First-principles data

| Compound | Space group | Theory | Remark | net magnetic moment μ [μB/atom] |
|---|---|---|---|---|
| β-tin selenide | - | DFT-r2SCAN | - | 0.00 |
| Na10Mn13P12 | P4mm | DFT-r2SCAN | the magnetic order is undecided | 0.14 |
| tetragonal Cu2PdBr4 (copper palladium bromide) | P4/mcc | r2SCAN+rVV10 | - | 0.00 |
| tetragonal AlKS4Si | P4/nbm | DFT-r2SCAN | - | 0.00 |